Simulation summary

rhombohedral Ba3 Se8 V2 (R-3m, rhombohedral), (0001) surface, Ba termination above 3 Se, from the bulk band edges by HSE -> electron affinity χ 2.67 eV
double perovskite Ba2YBiO6 (Fm-3m, cubic), (111) surface, a half-occupied layer of Bi termination above BaO3, from the bulk band edges by HSE -> electron affinity χ 1.50 eV
TiSn4O10 (P-1), (012) surface, ending in 5 O over Ti2Sn3, from the bulk band edges by r²SCAN -> electron affinity χ 5.44 eV
monoclinic ordered AgAlSe0.5S1.5 (C2, monoclinic), (20-1) surface, S termination above Al, from the bulk band edges by HSE -> electron affinity χ 3.92 eV
BiNiO3 (P-1), (112) surface, ending in O over O and 2 O, from the bulk band edges by HSE -> electron affinity χ 5.27 eV
tetragonal In2 Mo1 O6 (P4_2/mnm, tetragonal), (100) surface, O termination above 2 O, from the bulk band edges by HSE -> electron affinity χ 6.31 eV
monoclinic P6 Si4 Sr3 (P2_1/m, monoclinic), (011) surface, Sr termination above Sr and SiP2, from the bulk band edges by r²SCAN -> electron affinity χ 3.14 eV
orthorhombic Co3 Rb2 S4 (Ibam, orthorhombic), (112) surface, S termination above Rb, from the bulk band edges by HSE -> electron affinity χ 2.71 eV
15R-ZnS, (01-12) surface, a half-occupied layer of Zn termination above S, Zn and S, from the bulk band edges by r²SCAN -> electron affinity χ 3.61 eV; vs measured: ZnS (phase not stated): electron affinity 3.9 eV (300 K)
cubic F6 Sn1 Sr1 (Fm-3m, cubic), (110) surface, 2 F termination above SrSnF2, from the bulk band edges by r²SCAN -> electron affinity χ 3.42 eV
CaV4O9 (P4/n), (001) surface, ending in Ca over 4 O and 4 V, from the bulk band edges by r²SCAN+U -> electron affinity χ 1.98 eV
ilmenite-type CaSnO3, (10-14) surface, O termination above 2 O, from the bulk band edges by r²SCAN -> electron affinity χ 3.31 eV
orthorhombic Ba5 In4 S7 Te4 (Imm2, orthorhombic), (010) surface, Te termination above In, from the bulk band edges by r²SCAN+rVV10 -> electron affinity χ 3.81 eV
SrFe3O(PO4)3 (P21/m), (001) surface, ending in O over O and P, from the bulk band edges by HSE -> electron affinity χ 5.38 eV
CaTa4O11 (P6322), (10-10) surface, ending in 2 O over 2 O and 2 Ta, from the bulk band edges by HSE -> electron affinity χ 2.74 eV
La2NCl3 (Ibam), (110) surface, ending in half a plane of Cl over Cl, from the bulk band edges by HSE -> electron affinity χ 2.21 eV
monoclinic Fe1 O8 P2 Sn1 (P2_1/m, monoclinic), (10-1) surface, 2 O termination above SnO, from the bulk band edges by r²SCAN+U -> electron affinity χ 4.60 eV
rhombohedral As4 Cd1 Ga4 S1 (R3m, rhombohedral), (11-20) surface, As4 Cd1 Ga4 S1 termination above As4 Cd1 Ga4 S1, from the bulk band edges by HSE -> electron affinity χ 4.10 eV
monoclinic Ge1 Pd1 S2 Se1 (C2/m, monoclinic), (20-1) surface, Se termination above Pd, from the bulk band edges by HSE -> electron affinity χ 4.25 eV
monoclinic B1 Na3 S3 (C2/c, monoclinic), (10-1) surface, Na termination above S, from the bulk band edges by HSE -> electron affinity χ 1.75 eV
RuAl2 (Fddd), (001) surface, ending in RuAl2 over RuAl2, from the bulk band edges by r²SCAN -> electron affinity χ 3.94 eV
rhombohedral B2 Cr1 Ga1 O6 (R-3, rhombohedral), (01-12) surface, a half-occupied layer of B2O2 termination above 2 O, from the bulk band edges by HSE -> electron affinity χ 4.11 eV
Ca6GaN5 (P63/mcm), (0001) surface, ending in half a plane of Ca over 2 N, from the bulk band edges by r²SCAN (remark: The ionisation energy lies outside the usual range, so it may be wrong) -> electron affinity χ 1.41 eV
hexagonal Cs1 I3 Mn1 (P6_3/mmc, hexagonal), (11-20) surface, a half-occupied layer of I termination above CsMnI, from the bulk band edges by HSE -> electron affinity χ 2.49 eV